DFT-HSE06 run on Ca2GeS4 [Fddd], (001) surface, 11.3 Å film finished: calculated lowest direct bandgap = 3.285 eV
DFT-PBEsol run on TiTa5W6 [C2/m, #12], neutral vacant tungsten site (VW) (next to 6 Ta and 2 Ti), 24-atom cell finished: DOS near EF (about ±0.4 eV) = 0.967 states/eV per atom
DFT-PBEsol run on cubic tantalum monocarbide, palladium on the tantalum site (PdTa), 1 in 16 finished: DOS near EF (about ±0.4 eV) = 0.375 states/eV per atom
DFT-HSE06 run on Ag4ZnIn2 [C2/m, #12], (100) face, 11.6 Å film finished: calculated E_gap = 0.00 eV
r²SCAN+SOC run on ScAuZnIn [F-43m], Ga substituting for Zn, 1 in 8 finished: DOS near EF (about ±0.4 eV) = 0.337 states/eV per atom
DFT-PBEsol run on YCuSTe [P21/c, #14] finished: cell volume per atom = 20.7 Å³ per atom
DFT-r2SCAN run on CaNi2SiAs [I4mm, #107], (100) face, 4.0 Å film finished: DOS near EF (about ±0.2 eV) = 0.684 states/eV per atom
HISS+SOC run on IrBiS [Pca21], (100) surface, 9.2 Å film finished: calculated lowest direct bandgap = 0.652 eV
vdW-DF-cx run on W2RuNi, (100)-oriented film, about 8 Å thick ({110} on the underlying tetragonal axes), with Ir for the outermost Ni finished: DOS near EF (about ±0.2 eV) = 1.016 states/eV per atom
TASK run on ordered PtS0.75Se1.25, atomically thin sheet (remark: doubtful) finished: CBM depth below vacuum = 4.04 eV
BEEF-vdW run on MgCd3Hg4Te8 [Pm], Bi substituting for Hg (site 1 of 4), 1 in 8 (remark: doubtful: it includes the strain energy of another functional's geometry) finished: substitution energy E_sub = 0.61 eV
vdW-DF2 run on AgZnTe2 [I-42d], (110) surface, 4.4 Å film finished: calculated E_gap = 0.00 eV
r²SCAN+D3(BJ) run on tetradymite-type Sb2SeTe2 [R-3m, #166] finished: lattice parameter a = 4.201 Å, lattice parameter c = 30.53 Å [experimental value: a = 4.188, c = 29.937 Å (tetradymite type)]
HSE06+D3(BJ) run on NbMoS2Se2 [C2/m] finished: calculated E_gap = 0.00 eV
DFT-HSE06 run on hexagonal tripotassium bismuthide [P63/mmc, #194], (0001) face, 21.7 Å film finished: calculated E_gap = 0.57 eV
DFT-PBEsol run on Ru3RhAl8 [C2/m] finished: DOS near EF (about ±0.4 eV) = 0.345 states/eV per atom
DFT-r2SCAN run on LaAgGeTe3 [P21/m], Sb substituting for Te (next to 3 Ge and 2 La), 1 in 12 finished: lattice parameter a = 8.863 Å, unit-cell edge length b = 4.344 Å, lattice parameter c = 9.646 Å, doped-site bond distance d_avg, averaged over the 5 nearest neighbours = 3.032 Å, atomic volume change ΔΩ/Ω0 = 0.074 %
HSEsol run on Pd2Ni [I4/mmm, #139], (100) face, 6.8 Å film finished: DOS near EF (about ±0.2 eV) = 0.320 states/eV per atom, DOS spin polarization near EF = -33.25 %, largest local spin magnetic moment μ_spin = 1.467 μ_B
DFT-r2SCAN run on Sc3Ni4Ge4 [Immm], neutral Ni-on-Ge antisite (9-fold site), 33-atom cell (remark: doubtful: the average over energy may be far from the value at the Fermi level itself, and can even change the other way) finished: DOS near EF (about ±0.4 eV) = 0.553 states/eV per atom
DFT-HSE06 run on ordered BaSe0.5Te0.5 [R-3m, #166], (11-20) face, 19.0 Å film finished: surface energy γ = 0.56 J/m²
PBEsol+SOC run on C15 TiCr2 finished: DOS near EF (about ±0.4 eV) = 0.659 states/eV per atom
DFT-r2SCAN run on Cr2B [I4/mcm], Te substituting for B, 1 in 8 finished: DOS near EF (about ±0.4 eV) = 0.835 states/eV per atom
DFT (LDA) run on WMo5N6 [R32, #155], neutral vacant molybdenum site (VMo) (site 1 of 3), 48-atom cell finished: DOS near EF (about ±0.4 eV) = 0.497 states/eV per atom
DFT-PBEsol run on Mg5La6Ag [Cmmm, #65], neutral silver-on-lanthanum antisite (AgLa) (14-fold site), 36-atom cell, from the pure elements finished: formation energy = 0.85 eV
SevenNet-0 (machine-learned potential) run on Sr2Au2Al [Fdd2, #43] finished: cell volume per atom = 27.0 Å³ per atom
DFT-PBEsol run on V5MoFe4 [P4/mmm, #123] finished: bulk modulus B = 234 GPa
MVS run on CdBr2 (cadmium(II) bromide) [R-3m, #166], atomically thin sheet, 3 layers finished: me* = 0.34 m0
MS-PBEl run on Cr6AlP [Pm-3], Se substituting for P, 1 in 4 finished: DOS near EF (about ±0.4 eV) = 0.686 states/eV per atom
DFT-HSE06 run on Na2TlNbO4 [I-42m, #121], (100) face, 14.7 Å film finished: calculated E_gap = 3.70 eV
DFT (LDA) run on Ta2CSb2 [R-3m, #166], atomically thin sheet, 3 layers (remark: doubtful) finished: vacuum work function = 4.66 eV
DD-r²SCANH run on CsAuH3 [I4/mmm], Rb substituting for Cs, 1 in 6 finished: calculated largest energy gap near the Fermi level = 4.419 eV, calculated electronic gap between occupied and empty levels = 4.419 eV
r²SCAN+rVV10 run on Sn2Si5 [C2/m, #12], boron on the silicon site (BSi) (site 2 of 5), 1 in 30 finished: substitution energy E_sub = 1.27 eV